Q: What does DFT-HSE06 give for the inner-shell 2p3/2 electrons of Sc atoms in scandium orthoaluminate perovskite?
A: The binding energy from the valence band top is 398.13 eV.

Task: estimate the DFT-HSE06 result for the inner-shell 1s electrons of F atoms in vanadium(IV) fluoride [P2_1/c, No. 14].
Answer: binding energy from the valence band top 680.66 eV

Q: What does DFT-HSE06 give for the inner-shell 1s electrons of C atoms in C14H18Ag2I4N2 [P-1, No. 2]?
A: The binding energy from the valence band top is 284.13 eV.

Task: estimate the DFT-HSE06 result for the Br 3d5/2 core level of Sr2FeO3Br [P4/nmm].
Answer: binding energy from the valence band top 66.55 eV

Q: What does DFT-HSE06 give for the O 1s core level of ZnV3O7 [P-1]?
A: The binding energy from the valence band top is 527.55 eV.

Task: estimate the DFT-HSE06 result for the Mg 2p3/2 core level of Mg3ZnO4 [Cm].
Answer: binding energy from the valence band top 46.73 eV

Task: estimate the DFT-HSE06 result for the inner-shell 2p3/2 electrons of Ga atoms in hexagonal gallium monophosphide.
Answer: binding energy from the valence band top 1113.60 eV

Q: What does DFT-r2SCAN give for the inner-shell 2p electrons of K atoms in F6 K1 Pu1 Sr1 [P-31c, No. 163] (reference: potassium, in space group 229)?
A: The binding energy from the valence band top is 294.52 eV, the binding energy shift is -0.08 eV, the initial state part of the shift is -2.28 eV and the screening part of the shift is 2.21 eV.

Q: What does DFT-HSE06 give for the inner-shell 1s electrons of O atoms in LN-type zinc tin trioxide?
A: The binding energy from the valence band top is 526.72 eV.

Q: What does DFT-HSE06 give for the inner-shell 3d5/2 electrons of Te atoms in tetradymite-type Bi2Te2Se [R-3m, No. 166]?
A: The binding energy from the valence band top is 568.97 eV.

Task: estimate the DFT-HSE06 result for the Se 3d5/2 core level of SrLaAsSe [R3m].
Answer: binding energy from the valence band top 52.57 eV

Q: What does DFT-HSE06 give for the inner-shell 2p3/2 electrons of Zn atoms in Sb3 Sr2 Zn2 [C2/m, No. 12]?
A: The binding energy from the valence band top is 1019.43 eV.

Q: What does DFT-HSE06 give for the inner-shell 1s electrons of O atoms in NASICON-type BaZr4(PO4)6?
A: The binding energy from the valence band top is 527.45 eV.

Q: What does DFT-HSE06 give for the inner-shell 2p3/2 electrons of Cu atoms in chalcopyrite CuBS2?
A: The binding energy from the valence band top is 929.79 eV.

Q: What does DFT-r2SCAN give for the inner-shell 2p electrons of Ga atoms in Ga2 S4 Te1 [I4/m, No. 87] (reference: gallium, in space group 64)?
A: The binding energy from the valence band top is 1116.88 eV, the binding energy shift is 0.48 eV, the initial state part of the shift is -0.48 eV and the screening part of the shift is 0.96 eV.

Task: estimate the DFT-HSE06 result for the inner-shell 2p3/2 electrons of Ti atoms in BT4 [Pmmn, No. 59].
Answer: binding energy from the valence band top 455.02 eV

Q: What does DFT-HSE06 give for the inner-shell 4f7/2 electrons of Ta atoms in trirutile magnesium ditantalate?
A: The binding energy from the valence band top is 23.19 eV.

Q: What does DFT-HSE06 give for the Sr 3d5/2 core level of scheelite SrWO4 [I41/a]?
A: The binding energy from the valence band top is 128.97 eV.

Task: estimate the DFT-r2SCAN result for the inner-shell 3d electrons of Se atoms in manganese monoselenide [P6_3mc, No. 186] (reference: 2H-NbSe2, in space group 194).
Answer: binding energy from the valence band top 53.31 eV, binding energy shift 0.21 eV, initial state part of the shift -0.66 eV and screening part of the shift 0.88 eV

Task: estimate the DFT-HSE06 result for the inner-shell 2p3/2 electrons of Mg atoms in wurtzite-derived Mg2PN3.
Answer: binding energy from the valence band top 48.23 eV

Task: estimate the DFT-r2SCAN result for the inner-shell 3d electrons of Se atoms in germanium(IV) selenide [Fdd2, No. 43] (reference: 2H-NbSe2, in space group 194).
Answer: binding energy from the valence band top 53.45 eV, binding energy shift 0.35 eV, initial state part of the shift -0.34 eV and screening part of the shift 0.69 eV

Task: estimate the DFT-HSE06 result for the V 2p3/2 core level of GdVO4 [I41/a].
Answer: binding energy from the valence band top 514.16 eV

Task: estimate the DFT-r2SCAN result for the inner-shell 3d electrons of Ba atoms in B1 barium monotelluride (reference: barium, in space group 229).
Answer: binding energy from the valence band top 779.56 eV, binding energy shift -0.94 eV, initial state part of the shift -2.22 eV and screening part of the shift 1.28 eV

Task: estimate the DFT-HSE06 result for the inner-shell 3d5/2 electrons of Mo atoms in Mo3 S8 W1 [P-6m2, No. 187].
Answer: binding energy from the valence band top 227.65 eV

Task: estimate the DFT-r2SCAN result for the inner-shell 1s electrons of O atoms in C4H6F4Li2N2O11S4 [P-1, No. 2] (reference: IrO2, in space group 136).
Answer: binding energy from the valence band top 530.48 eV, binding energy shift 0.48 eV, initial state part of the shift -2.81 eV and screening part of the shift 3.29 eV

Q: What does DFT-HSE06 give for the inner-shell 1s electrons of O atoms in Ba1 Ca2 Mg1 O8 Si2 [P-3, No. 147]?
A: The binding energy from the valence band top is 526.93 eV.

Task: estimate the DFT-r2SCAN result for the inner-shell 3d electrons of Ag atoms in Ag2 Cd1 S4 Si1 [Pmn2_1, No. 31] (reference: silver, in space group 225).
Answer: binding energy from the valence band top 367.48 eV, binding energy shift -0.82 eV, initial state part of the shift -1.84 eV and screening part of the shift 1.02 eV

Task: estimate the DFT-r2SCAN result for the inner-shell 3d electrons of Y atoms in O6 Sc3 Y1 [Ia-3, No. 206] (reference: yttrium, in space group 194).
Answer: binding energy from the valence band top 154.39 eV, binding energy shift -1.41 eV, initial state part of the shift -3.86 eV and screening part of the shift 2.45 eV

Q: What does DFT-HSE06 give for the O 1s core level of Ca2TiSiO6 [Fm-3m]?
A: The binding energy from the valence band top is 527.20 eV.

Task: estimate the DFT-HSE06 result for the O 1s core level of CaV2O6 [C2/m].
Answer: binding energy from the valence band top 526.40 eV

Q: What does DFT-HSE06 give for the inner-shell 2p3/2 electrons of V atoms in Bi1 Mn1 O5 V1 [P-1, No. 2]?
A: The binding energy from the valence band top is 514.59 eV.

Q: What does DFT-r2SCAN give for the inner-shell 3d electrons of Se atoms in diarsenic triselenide [C2/m, No. 12] (reference: 2H-NbSe2, in space group 194)?
A: The binding energy from the valence band top is 53.61 eV, the binding energy shift is 0.51 eV, the initial state part of the shift is 0.50 eV and the screening part of the shift is 0.00 eV.